First-principles data

With AM05, we obtain for a (11-20)-cut slab of Cu2SrBaSi2 (about 8 Å thick) a work function of 2.72 eV.
Calculations on Ca2H3Cl (space group P-3m1) with sX-LDA yield a calculated band gap of 2.08 eV.